isolated P⁰–Sb⁰ atom pair, lowest electronic state found, head-on collision, by centre-of-mass energy | scalar-relativistic MP2 (remark: not checked against measurements) | distance of closest approach at 1000 eV: 0.566 Å
initially bare wurtzite ZnO(10-10) after substituting 2 F for each of 8.9 O per nm², reaction O(surface) + 2 HF(g) → 2 F(surface) + H2O(g), 1.34 nm² cell | HSE06//r²SCAN+rVV10 (remark: not checked against measurements) | ΔEr averaged over coverage from 0 to this value: -1.38 eV | ΔEr averaged over the coverage interval starting at 6.0 nm⁻² and ending at this coverage: -0.75 eV
one Rh atom on suspended single-layer 1H-MoS2 containing one Mo vacancy | RPBE on r²SCAN+rVV10 geometries (remark: not checked against measurements; assumes that the spin changes freely; leaving the opening costs more) | activation energy for penetration of the sheet from its lowest-energy site: 3.33 eV
InGaZnO4 in a low-density amorphous state at 5.24 g/cm³, O atom (bonded to 1 In, 1 Ga and 1 Zn at 1.84 to 2.13 Å), defect-free, quenched sample 4 | HSE06 on r²SCAN geometries (remark: such values missed their lab check; a learned potential made the glass) | C_Q (e²qQ/h) of ¹⁷O: 4.27 MHz
the Cu adatom on Al-terminated θ-CuAl2(110), top atoms shifted to the lowest form found in the cut's own cell | r2SCAN (remark: not checked against measurements) | Vineyard attempt frequency across [1-11]: 2.5 THz | unstable-mode frequency at the saddle point, across [1-11] (magnitude): 1.3 THz
a 3-atom Rh cluster on Ru(0001), lowest heaped or upright form | r²SCAN+rVV10 | shortest intracluster Rh–Rh distance: 2.45 Å | distance to the nearest surface Ru atom: 2.39 Å | cluster net charge from Bader analysis: -0.27 e | μ_spin(cluster), Hirshfeld: 1.7 μB | adhesion energy of the cluster to the support, without cluster relaxation energy (positive = attractive): 7.66 eV
the reaction Mo(C6H6)* → Mo(cyclo[CCHCHCHCHCH])* + H* on Mo(110) | RPBE//rev-vdW-DF2 (remark: this method puts whole depositions too far uphill) | ΔE of reaction with adsorbates at infinite separation: -0.36 eV
CrB-type BNi, r2SCAN structure, axes a < c < b | HSE06 | ballistic conductance per unit area across the (111) plane: 0.684 ×10¹⁵ S/m²
SiO2 on Si(001) (model 3), Si dangling bond (backed by three Si, a centre of the Pb family) with added OH near the interface, 0.9 Å into the Si from interface 1 | HSE06 (remark: one site in one model; the site was built around H, so may be tight; a lower structure may be missing; includes a wider rearrangement of the stack; not checked against measurements) | passivation reaction energy (negative if exothermic) exchanging atoms with O2 molecules and H2 molecules (Fermi level at mid-gap of Si): -4.78 eV | passivation energy with H2O, releasing 1/2 H2 (negative if exothermic, Fermi level at Si midgap): -2.17 eV
a C dangling bond (backed by three Si) near the interface of SiO2 on the polar faces of 4H-SiC, 0.8 Å into the 4H-SiC from interface 2, the C face, (000-1), of 4H-SiC against SiO2, total charge 0, reaction: C-H + H′2 → C-H′ + HH′ | RPBE (remark: one path at one site in one model; the same calculation in HSE06 missed its lab check) | energy of the initial state with respect to a lone neutral passivated site and a free H2 molecule: 0.19 eV | E(TS) w.r.t. isolated passivated site (q = 0) + gas-phase H2: 3.74 eV | relative energy of the final state (zero = neutral passivated site alone + H2 gas): 0.37 eV
AlN (wurtzite), B content 8.33% and Lu content 8.33% of cation sites, stress-free, one quasi-random Al40B4Lu4N48 cell | r²SCAN+rVV10 | effective coordination number of Al: 4.0 | average bond length of Al: 1.894 Å | effective coordination number of B: 3.6 | average bond length of B: 1.627 Å | effective coordination number of Lu: 4.0 | average bond length of Lu: 2.119 Å
HfCl4 adsorbed on fluorinated bixbyite Y2O3(111), with 9.3 F per nm², coverage 0.52 per nm², intact | ωB97M-V//r²SCAN+rVV10 (remark: not checked against measurements; one of several forms of this termination) | adsorption energy (negative if bound): -2.86 eV
gas-to-solid reaction forming one RhSi(s) from RhH(PF3)4(g) and 1/3 Si3H8(g), with 4 PF3(g) and 11/6 H2(g) as by-products | rev-vdW-DF2 (remark: this method missed its lab check, putting depositions too far uphill) | ΔE_elec of reaction: 0.04 eV | ΔG_rxn (200 °C, each gas at 1 bar): -3.25 eV | ΔG_rxn (300 °C, each gas at 1 bar): -3.87 eV | ΔG_rxn (400 °C, each gas at 1 bar): -4.48 eV
bixbyite In2O3 (Ia-3), As on In's site, S6-symmetric In site, charge +2, no free-carrier scattering, 1e20 defects/cm³ | r²SCAN + T-matrix and Boltzmann transport (remark: this method missed its lab check on dopants that give free carriers; the defect's scattering is probably a little low) | 200 K lattice thermal conductivity: 20.4 W/mK | 400 K lattice thermal conductivity: 9.11 W/mK | 600 K lattice thermal conductivity: 6.11 W/mK
the reaction COOH* → CO2* + H* on Si-terminated tetragonal WSi2(112) | r²SCAN+rVV10//rev-vdW-DF2 (remark: not checked against measurements) | ΔE of reaction with adsorbates at infinite separation: -0.89 eV
reaction Co(iPr-amd)* → Co(CH3CH(CH2)NC(CH3)NCH(CH3)CH3)* + H* on Al/Co-terminated CoAl(110), iPr-amd: N,N'-diisopropylacetamidinate | RPBE//rev-vdW-DF2 (remark: this method puts whole depositions too far uphill; the program warned about an electronic state) | ΔE of reaction with adsorbates at infinite separation: -0.45 eV
iridium bromide IrBr3 (C2/m) | RPBE//rev-vdW-DF2 (remark: not checked against measurements; has imaginary modes) | formation energy per atom (from solid Ir and Br₂ gas): -0.2 eV/atom
perovskite SrTiO3 with 1 Hf for Ti in 4 formula units, (001) film clamped to the lattice of SrVO3, space group P4, pseudocubic axes a ≤ b, single domain at 0 K and fixed strain | PBEsol (remark: the same calculation in r2SCAN+rVV10 missed its lab check; for one orientation of the dopants; the cell is polar, so this may be a frozen ferroelectric's response; omits the quantum motion that keeps real SrTiO3 non-polar) | relative permittivity normal to the film between −1 and +1 MV/cm: 41.6 | out-of-plane induced polarization at 1 MV/cm (stiffer sense): 3.44 μC cm⁻² | out-of-plane Wst at 1 MV/cm (stiffer field polarity): 1.69 J/cm³
monoclinic HfO2 (P2_1/c), O-site N adjacent to Hf-site Ti (N_O–Ti_Hf), charge +2, at a 3-fold site of O, C1 symmetry | PBEsol at r²SCAN's lattice | bond length r(N–O) in the defect centre: 1.369 Å
indium zinc oxide (amorphous, 1 In per 3 Zn), O atom (bonded to 3 In and 1 Zn; 2.93 Å from the defect) at an O vacancy holding one H (charge +1; as H on metal; the missing O was bonded to 2 In and 2 Zn; nearest metals In at 2.1 Å, Zn at 2.2 Å, In at 2.5 Å, Zn at 2.7 Å and Zn at 2.7 Å) | r2SCAN (remark: such values missed their lab check; a learned potential made the glass) | C_Q (e²qQ/h) of ¹⁷O: 3.84 MHz | quadrupolar asymmetry parameter ηQ: 0.57
clean Si(001)-2×1, reaction SiH3CH3(g) → SiH2CH3* + H* (dissociative adsorption; SiH2CH3 goes to the Sb atom and H to the Si atom) at the two atoms of one dimer (bare Si and bare Sb), 2.36 nm² cell | r²SCAN+rVV10 (remark: not checked against measurements) | adsorption energy prior to reaction, negative for binding: -0.42 eV | reaction energy with the separated reactants as the zero of energy, to the product: -0.90 eV
densified amorphous SiO2, one Ne atom, at one cell's lowest site, centred 2.8 Å from the nearest atom of the undisturbed glass, closest contact Ne to O 2.83 Å, at rest | r²SCAN+rVV10 (remark: the glass is a bond-switching model) | neon partial charge from Bader analysis: -0.02 e | maximum atomic displacement of the glass: 0.04 Å | strain energy E_strain of the host glass: 0.00 eV
isolated Al⁰–Kr⁰ atom pair, lowest electronic state found, positive if the Kr end is positive | scalar-relativistic r²SCAN | electric dipole moment at an internuclear distance of 1.1 Å: 5.34 D | electric dipole moment at an internuclear distance of 1.2 Å: 5.44 D | electric dipole moment at an internuclear distance of 1.3 Å: 5.51 D | electric dipole moment at an internuclear distance of 1.4 Å: 5.54 D | electric dipole moment at an internuclear distance of 1.5 Å: 5.54 D | electric dipole moment at an internuclear distance of 1.6 Å: 5.48 D
gaseous ClCN, name: cyanogen chloride | ωB97X-D3(BJ) | q_Hirshfeld(Cl): 0.14 e | q_Hirshfeld(C): 0.07 e | q_Hirshfeld(N): -0.22 e